Computed values

compound; symmetry; case; functional; remark; result
monoclinic Ba2Bi2O5; P21/c, No. 14; under 3 GPa pressure; N12; -; directional harmonic mean hole mass ⟨1/mh*⟩⁻¹ 1.547 m_e
cubic GeHfO3; Pm-3m, No. 221; under 6 GPa pressure; MS-PBEl; doubtful; directional harmonic mean hole mass ⟨1/mh*⟩⁻¹ 1.568 m_e
triclinic TeBr; P-1, No. 2; same cell size and shape as TeI; r2SCAN+SOC; -; directional harmonic mean hole mass ⟨1/mh*⟩⁻¹ 2.466 m_e
orthorhombic Cs3NbO2S2; Imm2, No. 44; same cell size and shape as Cs3VO2S2; DFT (PBEsol); -; directional harmonic mean hole mass ⟨1/mh*⟩⁻¹ 3.996 m_e
rhombohedral PbBi2HfO6; R3, No. 146; -; r2SCAN meta-GGA; -; "directional harmonic mean hole mass ⟨1/mh*⟩⁻¹ 0.944 m_e; median optical transition energy 6.192 eV"
monoclinic Cu2Ga2S3Te; C2, No. 5; -; PBEsol+D3(BJ); -; directional harmonic mean hole mass ⟨1/mh*⟩⁻¹ 0.259 m_e
monoclinic C7H5ClO2; P21, No. 4; -; MS-PBEl; doubtful; directional harmonic mean hole mass ⟨1/mh*⟩⁻¹ 3.518 m_e
BeZnSi2As4; I-42m; -; DFT (PBEsol); -; "directional harmonic mean hole mass ⟨1/mh*⟩⁻¹ 0.179 m_e; median optical transition energy 3.938 eV"
rhombohedral Zr2PtNiGe2; R3m, No. 160; -; DFT (PBEsol); -; "directional harmonic mean hole mass ⟨1/mh*⟩⁻¹ 0.694 m_e; arithmetic mean of the Voigt and Reuss shear moduli 72.07 GPa; VRH Young's modulus 187.1 GPa; elastic stiffness coefficient c11 250.1 GPa; elastic stiffness coefficient c12 109.4 GPa"
tetragonal Na2MgH4; I4/mmm, No. 139; -; rMS-RPBEl; doubtful; directional harmonic mean hole mass ⟨1/mh*⟩⁻¹ 1.075 m_e
trigonal NaLiZnS2; P3m1, No. 156; +0.75% (0001) biaxial strain; rSCAN; -; "directional harmonic mean hole mass ⟨1/mh*⟩⁻¹ 0.792 m_e; E_strain 0.689 meV/atom; mean in-plane stress (negative in compression) 0.883 GPa"
monoclinic Ag2SiS3; P21/c, No. 14; +2% (001) biaxial strain; DFT (PBEsol); -; "directional harmonic mean hole mass ⟨1/mh*⟩⁻¹ 2.217 m_e; E_strain 2.897 meV/atom; mean in-plane stress (negative in compression) 1.157 GPa"
rhombohedral CdZn4S2Se3; R3m, No. 160; (0001) biaxial strain, ε∥ = +2.4%, ε⊥ = 0; optPBE-vdW; -; directional harmonic mean hole mass ⟨1/mh*⟩⁻¹ 0.250 m_e
trigonal Hg3Be5S7Se; P3m1, No. 156; -; GLLB-SC; -; directional harmonic mean hole mass ⟨1/mh*⟩⁻¹ 0.737 m_e
Ca2MnS3; P-3m1; on the lattice of Ca2MgS3; r2SCAN meta-GGA; -; "directional harmonic mean hole mass ⟨1/mh*⟩⁻¹ 0.590 m_e; arithmetic mean of the Voigt and Reuss shear moduli 39.70 GPa; VRH Young's modulus 99.76 GPa; elastic stiffness coefficient c11 119.3 GPa; elastic stiffness coefficient c12 44.84 GPa; elastic stiffness coefficient c13 41.62 GPa"
cubic Ca2TiSnO6; Fm-3m, No. 225; -; r2SCAN meta-GGA; doubtful; directional harmonic mean hole mass ⟨1/mh*⟩⁻¹ 1.119 m_e
rhombohedral InGaAl3P5; R3m, No. 160; +2.4% (0001) biaxial strain; DFT-LDA; -; directional harmonic mean hole mass ⟨1/mh*⟩⁻¹ 0.280 m_e
tetragonal AgAuZnSiS4; I-4, No. 82; +1% (001) biaxial strain; GLLB-SC; doubtful; directional harmonic mean hole mass ⟨1/mh*⟩⁻¹ 1.047 m_e
AgGaTeS; I212121; -; DFT-LDA; doubtful; directional harmonic mean hole mass ⟨1/mh*⟩⁻¹ 0.152 m_e
coesite (SiO2); -; -1% (100) biaxial strain; r2SCAN meta-GGA; -; "directional harmonic mean hole mass ⟨1/mh*⟩⁻¹ 3.232 m_e; median optical transition energy 14.38 eV; E_strain 1.942 meV/atom; mean in-plane stress (negative in compression) -2.298 GPa"
trigonal YGeTaO6; P-31m, No. 162; -; BLYP; doubtful; directional harmonic mean hole mass ⟨1/mh*⟩⁻¹ 4.367 m_e
triclinic Au2MgSiSeTe3; P1, No. 1; -; EV93; -; directional harmonic mean hole mass ⟨1/mh*⟩⁻¹ 0.766 m_e
Ta3N5; Cmcm; -; DFT (PBEsol); -; directional harmonic mean hole mass ⟨1/mh*⟩⁻¹ 0.527 m_e
triclinic PbTaNbO6; P-1, No. 2; P-1 ordered phase, 67% dissimilar pairs; r2SCAN meta-GGA; doubtful; directional harmonic mean hole mass ⟨1/mh*⟩⁻¹ 0.735 m_e